Computed values

The Hf-Mg pair (Hf_In–Mg_In) in c-indium sesquioxide (charge +1, spin 1/2, on the In site with 6 O at a mean 2.18 Å and the In site with 6 O at a mean 2.19 Å, about C1 symmetry, nucleus: In with 6 O at 2.12 to 2.32 Å, 4.82 Å from the atom with the most spin) was studied in PBEsol on HSE06 geometries (remark: the isotropic part lacks core polarization), where its isotropic ¹¹⁵In hyperfine coupling a equals -73.8 MHz and its axial ¹¹⁵In hyperfine coupling b (A∥ = a + 2b) equals 2.71 MHz.